First-principles data

compound & system & method & remark & P 2p3/2 core-level binding energy (CLBE, from the surface's pre-adsorption vacuum level, aligned to one measured peak) [eV] & XPS chemical shift of P 2p3/2 from the substrate component [eV] \\
\hline
clean InP(110) surface & surface P atom (bonded to 3 In, and to Si of the adsorbate; 0.4 Å below the adsorbate-free surface's top heavy atom) beside reacted Si2Cl6 (split into Cl5Si2 (on P) and Cl (on In)), areal coverage of 0.68 per square nanometer & HSE06 ΔSCF on r2SCAN+rVV10 geometries & its lab check passed, but had no case like this; other products may be lower & 133.96 & 0.62 \\